Simulation summary

SnI<sub>3</sub>F (space group Pnma, no. 62), at 4.5 GPa by rVV10 -> calculated band gap 0.00 eV
MgCdY<sub>6</sub>In<sub>4</sub> (space group P4/mmm, no. 123) by MACE-MPA-0 (machine-learned potential) -> energy of formation -0.43 eV per atom
C<sub>2</sub>H<sub>4</sub>N<sub>2</sub>O<sub>2</sub> (space group P2<sub>1</sub>/c, no. 14), at 3 GPa by HSE06+D3 -> longest distance from H to its first shell of neighbours 1.090 Å, change in volume -10.93 %
Hf<sub>4</sub>GaSe<sub>8</sub> (space group F-43m, no. 216) by HSE -> energy of formation -1.30 eV per atom
In<sub>5</sub>Ga<sub>2</sub>P<sub>6</sub>As (space group R3m, no. 160) by SevenNet-l3i5 (machine-learned potential) -> volume 25.3 Å³ per atom
Mo3Pt5 (space group Pbam) by vdW-DF-cx -> density of states within about 0.4 eV of the Fermi level 1.032 states/eV per atom
CuAl2-type iron distannide, +1.5% shear strain between [100] and [001] by r²SCAN -> density of states within about 0.2 eV of the Fermi level 0.429 states/eV per atom, spin polarisation near the Fermi level -4.60 %, largest spin moment on one atom 2.131 μB [expt.: unstrained FeSn2 (C16 (CuAl2 type), I4/mcm): ordered moment 1.64 μB (for Fe, 5 K)]
La<sub>4</sub>AsSe<sub>7</sub> (space group P-4m2, no. 115) by HISS -> calculated band gap 0.00 eV